With r2SCAN, we obtain for scandium aluminum nitride (Sc6Al2N) (Fm-3m) a mean phonon frequency (Sc) of 193 cm-1, a mean phonon frequency (Al) of 222 cm-1 and a mean phonon frequency (N) of 427 cm-1.
Calculations on the 193Ir Mössbauer resonance in scandium iridium boride (ScIrB4) (Pbam) with r2SCAN yield a quadrupole splitting (Ir) of -0.60 mm/s, a field gradient Vzz (Ir) of -3.68 ×10²¹ V/m² and a field gradient's asymmetry (Ir) of 0.57.
With r²SCAN+SOC, we obtain for magnesium manganese phosphide (MgMn4P2) (Cmmm) a magnetic anisotropy constant of 0.015 MJ/m³ and a magnetic anisotropy energy of 0.0024 meV per magnetic atom.
Calculations on a film of TlF(100) [Pbcm] on C(110) [Fd-3m] with r²SCAN+rVV10 with HSE06 band edges yield a valence offset (film less substrate) of 0.49 eV and a conduction offset (film less substrate) of -1.38 eV.
With r2SCAN, we obtain for Ba2Au4In2Al (I4/mmm) a quadrupole coupling size (Au) of 362 MHz and a highest NQR line (Au) of 183 MHz.
Calculations on Ag13Au2 (P-1) with r2SCAN yield a field gradient Vzz (Au) of -2.10 ×10²¹ V/m², a field gradient's asymmetry (Au) of 0.45, a quadrupole coupling size (Au) of 27.7 MHz and a highest NQR line (Au) of 14.3 MHz.
With r2SCAN, we obtain for ZrIrGe2 (Immm) a field gradient Vzz (Ir) of 5.18 ×10²¹ V/m², a field gradient's asymmetry (Ir) of 0.85, a quadrupole coupling size (Ir) of 102 MHz and a highest NQR line (Ir) of 57.0 MHz.
With r2SCAN, we obtain for the 197Au Mössbauer resonance in Ba-Au-Ga compound BaAuGa (P-6m2) a quadrupole splitting (Au) of 4.11 mm/s, a field gradient Vzz (Au) of 38.8 ×10²¹ V/m² and a field gradient's asymmetry (Au) of 0.04.